DFT results

Calculations on Nb₂Pt₃S₆Se₄ (#156) with optB88-vdW yield a DOS within ~0.4 eV of E_F of 0.329 states/eV per atom.